Simulation summary

We ran PBEsol on the Mg2Sn5(101) surface [P4/mbm, no. 127] (7.7-Å-thick slab) and found that its density of states within about 0.2 eV of the Fermi level is 0.414 states/eV per atom. When the ZrAu2Al2(100) surface [P4/nmm, no. 129] (8.1-Å-thick slab) is calculated with r2SCAN+SOC, the density of states within about 0.2 eV of the Fermi level is 0.555 states/eV per atom. We ran HSE06 on the TiAl5(010) surface [C2/m, no. 12] (4.3-Å-thick slab) and found that its density of states within about 0.2 eV of the Fermi level is 0.320 states/eV per atom. When the Ag2Cu7(110) surface [Immm, no. 71] (8.4-Å-thick slab) is calculated with LDA, the density of states within about 0.2 eV of the Fermi level is 0.290 states/eV per atom. When the Sc2SnN(11-20) surface [R-3m, no. 166] (8.2-Å-thick slab) is calculated with r2SCAN, the density of states within about 0.2 eV of the Fermi level is 0.493 states/eV per atom. When the Nb5In2(100) surface [C2/m, no. 12] (9.9-Å-thick slab) is calculated with r2SCAN+SOC, the density of states within about 0.2 eV of the Fermi level is 0.767 states/eV per atom. When the (010) surface of MoIr5 [C2/m] (7.7 Å film) is calculated with N12, the density of states within about 0.2 eV of the Fermi level is 1.147 states/eV per atom. When the Pd4Te(001) surface [P-421c, no. 114] (11.5-Å-thick slab) is calculated with HSE06, the density of states within about 0.2 eV of the Fermi level is 0.410 states/eV per atom. When the PdNi5(10-10) surface [P-62m, no. 189] (15.1-Å-thick slab) is calculated with v2-sregTM, the density of states within about 0.2 eV of the Fermi level is 1.539 states/eV per atom, the spin polarisation near the Fermi level is -83.64 % and the largest spin moment on one atom is 0.880 μB. When the Ti5Rh4Pd(101) surface [P4/mmm, no. 123] (11.5-Å-thick slab) is calculated with HSE06, the density of states within about 0.2 eV of the Fermi level is 0.532 states/eV per atom. We ran HSEsol on Sc4ZrAg [P4/mmm, no. 123] and found that its density of states within about 0.2 eV of the Fermi level is 0.926 states/eV per atom. We ran r2SCAN on the (001) surface of Ti3Rh2Pt2 [C2/m] (6.3 Å film) and found that its density of states within about 0.2 eV of the Fermi level is 0.704 states/eV per atom. When ZrV2Ga4 [I4/mmm, no. 139] is calculated with OFR2, the density of states within about 0.2 eV of the Fermi level is 0.363 states/eV per atom. We ran LDA on the VCoNi2Si5(100) surface [Imm2, no. 44] (7.6-Å-thick slab) and found that its density of states within about 0.2 eV of the Fermi level is 0.376 states/eV per atom. When the CaMg2Cu2(100) surface [I4/mmm, no. 139] (4.2-Å-thick slab) is calculated with HSE06 (remark: doubtful), the density of states within about 0.2 eV of the Fermi level is 0.371 states/eV per atom. We ran HSE06 on the Pd2Te3(11-20) surface [R-3m, no. 166] (6.0-Å-thick slab) and found that its density of states within about 0.2 eV of the Fermi level is 0.417 states/eV per atom. When the (100) surface of WRu3 [I4/mmm] (5.7 Å film) is calculated with AM05, the density of states within about 0.2 eV of the Fermi level is 1.197 states/eV per atom. When the Pd2Ni(001) surface [Immm, no. 71] (12.2-Å-thick slab) is calculated with HISS, the density of states within about 0.2 eV of the Fermi level is 0.266 states/eV per atom and the spin polarisation near the Fermi level is -23.45 %. When the Ta6CrRu(100) surface [I4/mmm, no. 139] (8.9-Å-thick slab) is calculated with HSE06, the density of states within about 0.2 eV of the Fermi level is 0.688 states/eV per atom. We ran r2SCAN on RuRhZnSn [F-43m, no. 216] and found that its density of states within about 0.2 eV of the Fermi level is 0.285 states/eV per atom and its mean Fermi velocity is 7.939 10⁵ m/s. We ran r2SCAN+SOC on La2O [P4/mmm, no. 123] and found that its density of states within about 0.2 eV of the Fermi level is 0.923 states/eV per atom and its mean Fermi velocity is 4.146 10⁵ m/s. When the ZnInSn(110) surface [F-43m, no. 216] (18.6-Å-thick slab) is calculated with WC, the density of states within about 0.2 eV of the Fermi level is 0.461 states/eV per atom. When the IrRh4(10-11) surface [R-3m, no. 166] (4.6-Å-thick slab) is calculated with N12, the density of states within about 0.2 eV of the Fermi level is 1.988 states/eV per atom. When the ScAlGe(100) surface [C2/m, no. 12] (12.3-Å-thick slab) is calculated with LDA, the density of states within about 0.2 eV of the Fermi level is 0.605 states/eV per atom. When Hf3Pd2NiGaAl2 [Amm2] is calculated with LDA, the density of states within about 0.2 eV of the Fermi level is 0.355 states/eV per atom. We ran HSE06 on the (100) surface of NiBi [Cmcm] (9.2 Å film) (remark: doubtful) and found that its density of states within about 0.2 eV of the Fermi level is 0.380 states/eV per atom. We ran r2SCAN on the PtSi(110) surface [I4/mcm, no. 140] (11.6-Å-thick slab) and found that its density of states within about 0.2 eV of the Fermi level is 0.238 states/eV per atom. When the (110) surface of Sc2IrPt [P4/mmm] (9.1 Å film) is calculated with r2SCAN (remark: doubtful), the density of states within about 0.2 eV of the Fermi level is 0.601 states/eV per atom. When the (10-10) surface of Ti6N2O [P-31m] (17.8 Å film) is calculated with r2SCAN+D3(BJ)-ATM, the density of states within about 0.2 eV of the Fermi level is 0.650 states/eV per atom. When the SrMgZnGe2(100) surface [I-4m2, no. 119] (10.9-Å-thick slab) is calculated with r2SCAN, the density of states within about 0.2 eV of the Fermi level is 0.364 states/eV per atom. When the (110) surface of Rh5CuAl4 [P4/mmm] (8.4 Å film) is calculated with HISS, the density of states within about 0.2 eV of the Fermi level is 0.265 states/eV per atom. When a (101) film of MgZr2Au3 (about 12 Å thick ({301} on the underlying tetragonal axes)) is calculated with HISS, the density of states within about 0.2 eV of the Fermi level is 0.615 states/eV per atom.